| Crystal | Space group | System | Functional | Remark | Result |
|---|---|---|---|---|---|
| ScMoC<sub>2</sub> | - | (11-20) slab, thickness t ≈ 8 Å (ordered-cell indices), Hf substitution at the outermost Sc sites | PBEsol | - | computed band gap 0.0 eV |
| Pt8PdAl2 | C2/m | (100) surface, 13.3 Å film | TM | - | density of states within about 0.2 eV of the Fermi level 0.750 states/eV per atom |
| KHg<sub>2</sub>AlS<sub>4</sub>(001) surface | I222 | t<sub>film</sub> = 12.7 Å | HSE06 | - | surface energy 0.1 J/m² |
| ReMo₂TaSe₈ | Pmm2 | - | MS-B86bl | - | density of states within about 0.4 eV of the Fermi level 0.413 states/eV per atom; spin polarisation near the Fermi level 1.06 %; largest spin moment on one atom 0.077 μB |
| ordered CdSe<sub>0.5</sub>Te<sub>0.5</sub>(010) surface | Pmc2<sub>1</sub> | t<sub>film</sub> = 7.7 Å | HSE12s+SOC | doubtful: it includes the strain energy of another functional's geometry | surface energy 0.2 J/m² |
| Sc<sub>7</sub>NiI<sub>12</sub> | R-3 | neutral V<sub>I</sub> (site 1 of 2), 40-atom host supercell, chemical potentials taken from the elemental phases | r2SCAN+rVV10 | doubtful: it includes the strain energy of another functional's geometry | defect formation energy 3.8 eV |
| post-perovskite calcium iridate | - | - | PBEsol | doubtful | density of states within about 0.2 eV of the Fermi level 0.605 states/eV per atom; largest spin moment on one atom 0.205 μB |
| Ni2AuCuSn4 | P-3m1 | - | AM05 | - | density of states within about 0.2 eV of the Fermi level 0.432 states/eV per atom |